Formula; Space group; Functional; Computed electronic band gap [eV]; observed
BiGaO3; Pc, no. 7; DD-r²SCANH with spin-orbit coupling; 3.90; -
RuTeS; P213, no. 198; HSE06; 1.36; -
Sr2MgCdSn4O12; R3; HSE06; 3.75; -
BeGeP2; P-4m2, no. 115; HSE06; 1.04; -
Be3Al2Th3O12; Ia-3d, no. 230; HSE06; 4.54; -
MgHf4S8; F-43m, no. 216; r²SCAN+rVV10; 0.00; -
SnMoO4; I41/a, no. 88; HSE06; 2.44; -
WS2; P31m; r²SCAN+rVV10; 0.66; WS2 (2H, P63/mmc): band gap 1.35 eV (bulk)